Computed values

the reaction Ir(MeCp)(chd)* + O* → Ir(cyclo[C(CH2)CHCHCHCH])(chd)* + OH* on Ir(100) (chd: 1,3-cyclohexadiene) was studied in r2SCAN+rVV10//rev-vdW-DF2 (remark: this method puts whole depositions too far uphill; an adsorbate's ring lies on the surface, and has nearly left its metal), where its reaction energy E_rxn, non-interacting separate adsorbates equals -1.64 eV.